Calculated properties

| formula | space group | functional | result |
|---|---|---|---|
| lead protactinium fluoride (PbPaF<sub>6</sub>) | #225 | r²SCAN | 5f-projected electron count per Pa site in the occupied bands 1.7; normalized first moment of the occupied Pa 5f projected density of states about the VBM -2.50 eV; 2p-projected electron count per F site in the occupied bands 5.5; normalized first moment of the occupied F 2p projected density of states about the VBM -6.52 eV |
| magnesium indium telluride (MgIn<sub>2</sub>Te<sub>4</sub>) | #121 | r2SCAN+rVV10 | 5s-projected electron count per In site in the occupied bands 1.1; normalized first moment of the occupied In 5s projected density of states about the VBM -5.80 eV; 5p-projected electron count per In site in the occupied bands 1.7; 5s-projected electron count per Te site in the occupied bands 1.8; normalized first moment of the occupied Te 5s projected density of states about the VBM -10.57 eV; 5p-projected electron count per Te site in the occupied bands 4.6 |
| intermetallic Mg<sub>8</sub>Ir | #139 | r²SCAN | 5d-projected electron count per Ir site in the occupied bands 8.8; mean energy of the filled iridium 5d states measured from the Fermi level -2.16 eV |
| RbYBeTe3 | Cmcm | r2SCAN+rVV10 | 4p-projected electron count per Rb site in the occupied bands 6.0; normalized first moment of the occupied Rb 4p projected density of states about the VBM -11.25 eV; 4d-projected electron count per Y site in the occupied bands 1.8; 5s-projected electron count per Te site in the occupied bands 1.7; normalized first moment of the occupied Te 5s projected density of states about the VBM -10.52 eV; 5p-projected electron count per Te site in the occupied bands 4.6 |
| KTl2RuCl6 | Pmmn | r2SCAN+rVV10 | 3p-projected electron count per K site in the occupied bands 6.0; normalized first moment of the occupied K 3p projected density of states about the VBM -13.26 eV; 6s-projected electron count per Tl site in the occupied bands 1.9; normalized first moment of the occupied Tl 6s projected density of states about the VBM -4.24 eV; 6p-projected electron count per Tl site in the occupied bands 0.7; 4d-projected electron count per Ru site in the occupied bands 6.5 |
| intermetallic Sc<sub>6</sub>InAl<sub>5</sub> | #71 | r²SCAN | 3d-projected electron count per Sc site in the occupied bands 2.0; mean energy of the filled scandium 3d states measured from the Fermi level -1.88 eV; 5s-projected electron count per In site in the occupied bands 1.1; mean energy of the filled indium 5s states measured from the Fermi level -6.47 eV; 5p-projected electron count per In site in the occupied bands 2.4; mean energy of the filled indium 5p states measured from the Fermi level -2.94 eV |
| NH<sub>4</sub>SmHP<sub>3</sub>O<sub>10</sub> | #2 | r2SCAN+rVV10 | 3p-projected electron count per P site in the occupied bands 1.1; normalized first moment of the occupied P 3p projected density of states about the VBM -5.25 eV; 2p-projected electron count per O site in the occupied bands 5.0; normalized first moment of the occupied O 2p projected density of states about the VBM -2.67 eV |
| YScCS | #160 | r²SCAN | 4d-projected electron count per Y site in the occupied bands 1.9; 3d-projected electron count per Sc site in the occupied bands 1.6; 2p-projected electron count per C site in the occupied bands 3.5; mean energy of the filled carbon 2p states measured from the Fermi level -1.24 eV; 3p-projected electron count per S site in the occupied bands 4.8; mean energy of the filled sulfur 3p states measured from the Fermi level -3.74 eV |